DFT results

Formula & Space group & System & Functional & Result \\
\hline
BaGa2Ge2 & Cmcm & (100) surface, 8.8 Å film & HSEsol & electronic density of states near the Fermi level (within about 0.2 eV) 0.240 states/eV per atom \\
La$_3$Si$_2$C$_2$ & I4/mmm & (100) surface plane, 3.8 Å film & r²SCAN & surface energy 1.04 J/m^2 \\
Mn5Si3-type Zr$_5$Si$_3$ & P6$_3$/mcm & Ag$_{Zr}$ (8-fold site), 1 in 20 & r²SCAN & electronic density of states near the Fermi level (within about 0.4 eV) 0.518 states/eV per atom \\
RbMgBi & P4/nmm & (100) surface, 7.4 Å film & HSE & calculated energy band gap 0.78 eV \\